At the r2SCAN on r2SCAN+rVV10 geometries level, a surface Ru atom (bonded to 3 H and 9 Ru, and to Hf of the adsorbate; level with the adsorbate-free surface's top heavy atom) beside reacted Hf(OEt)4 (turned into C8H21HfO4 (with H from the slab, on Ru)) on ruthenium (0001) bearing a complete H adlayer in the fcc positions (at a coverage of 0.63/nm²) (remark: other products may be lower) shows a ground-state Bader charge of Ru of 0.18 e and a Bader charge of Ru with the core hole (hole charge included) of -0.13 e.
At the r2SCAN on r2SCAN+rVV10 geometries level, a surface Ru atom (bonded to 6 Al and 4 Ru, and to Ru of the adsorbate; 0.1 Å above the adsorbate-free surface's top heavy atom) beside intact adsorbed RuCp2 on bare (110) face of RuAl (at a coverage of 1.00/nm²) (remark: partly dissociated, with a bond stretched by over 18%; at best metastable, as a reacted form is lower) shows a ground-state Bader charge of Ru of -1.73 e and a Bader charge of Ru with the core hole (hole charge included) of -1.55 e.
At the r²SCAN level, RuTi in Pm-3m, #221 shows a Ru Bader charge (8 Ti, 6 Ru coordination) of -1.40 e and a Ti Bader charge (8 Ru, 6 Ti coordination) of 1.40 e.
According to r2SCAN on r2SCAN+rVV10 geometries, a Ru atom (in O4Ru; bonded to 4 O, and to N of the surface) of reacted RuO4 (split into O3Ru (on Ga and N) and O (on Ga)) on bare (10-10) face of GaN (at a coverage of 1.01/nm²) (remark: other products may be lower) has a ground-state Bader charge of Ru of 1.83 e.
At the r²SCAN level, Ru_i in a-SiCN:H ([H] = 39 at.%) (q = 0, mean over supercells) (remark: the glass is a bond-switching model) shows a Ru Bader charge, transition-state configuration of migration of 0.29 e.
At the r²SCAN level, Ru interstitial migration in TiSi in Pnma, #62 (setting with b shortest and a longest) shows a q$_{Bader}$(Ru) at the transition state of -1.43 e, a m_Ru at the TS of 0 μB, a saddle-point relaxation volume of 23.1 Å³, a minimum Ru-Ti distance at the transition state of 2.05 Å and a minimum Ru-Si distance at the transition state of 2.24 Å.
At the r²SCAN level, an extra Ru atom in amorphous As2Se3 (charge -1, mean over cells' lowest sites) (remark: a learned potential made the glass; the guest binds to a flaw of the glass in some cells) shows an electrons lost by Ru according to Bader charge analysis of 0.29 e and a net spin magnetization of 1 μB.